Calculated properties

Formula	Space group	Case	Theory	Remark	Result
Na₂LiAg₂AuC₆	C2, no. 5	-	vdW-DF2	-	computed band gap Eg 2.27 eV
Ba₂AgCu	P4/mmm, no. 123	-	r²SCAN+D3(BJ)	-	cell volume per atom 31.4 Å3/atom
lithium aluminum selenide	I4̄2d, no. 122	-	GGA-PBEsol	-	static dielectric constant ε0 7.5
Mg₂Co₃Ga	R3̄m, no. 166	-	AM05	-	magnetization M 0.63 μ_B/atom
Cu₅Ga	Cmmm, no. 65	-	PET-OMat-S (machine-learned potential)	-	wavenumber of the lowest-lying optical phonon at the Brillouin zone centre (negative if imaginary) 129.5 cm-1
Ga₂Al₄N₃As₃	Pmm2, no. 25	-	HSE	-	wavenumber of the lowest-lying optical phonon at the Brillouin zone centre (negative if imaginary) 62.61 cm-1
Ir₅Ni	P4/mmm, no. 123	+2% biaxial strain in the (110) plane, other dimensions held	r²SCAN	-	mean nearest-neighbour (NN) spacing 2.670 Å; shortest Ni–X distance (X in the first shell) 2.622 Å; largest Ni–ligand distance in the first coordination shell 2.736 Å
YZn2Ge	P4/mmm	-	PET-OMAD-S (machine-learned potential)	without LO-TO splitting	highest optical phonon frequency at Γ 227 cm-1